Calculated properties

Calculations on the gas-phase reaction SiHFBr₂⁻ → SiFBr₂ + H⁻ with ωB97M-V//ωB97X-D3(BJ) (remark: not checked against measurements) yield a fragmentation energy at 0 K of 3.81 eV.

With RPBE ΔSCF on r2SCAN+rVV10 geometries, we obtain for a surface Ru atom (bonded to H, 6 Al and 4 Ru; level with the adsorbate-free surface's top heavy atom) beside reacted SiH2 (split into SiH (on Ru) and H (on Ru)) on bare RuAl(110) (coverage 1.00 per nm²) (remark: its lab check passed, but had no case like this; other products may be lower) a Ru 3d5/2 binding energy shift relative to the substrate peak of -0.07 eV.

Calculations on the ligand transfer Cl* + CF3COOH → CF3COO* + HCl, which hands CF3COO to a top Cu atom (originally bonded to 3 Cl) on CuCl(110) facet (1.60 nm² supercell) with rev-vdW-DF2//r2SCAN+rVV10 (remark: r2SCAN+rVV10 missed its lab check on barriers; a higher saddle may lie on the way; no saddle was found; the ligand ends on another atom; the whole slab distorted, so it may not be the real surface) yield an Ea,overall (largest rise from any state to a later one, incl. desorption) of 1.13 eV.

With r2SCAN+rVV10, we obtain for SiH₃Cl on mono-H-terminated Si(100)-(2×1), both dimer atoms carrying one H each (non-dissociative adsorption, θ = 0.85 nm⁻²) (remark: not checked against measurements) a ΔE_ads (negative means binding) of -0.26 eV.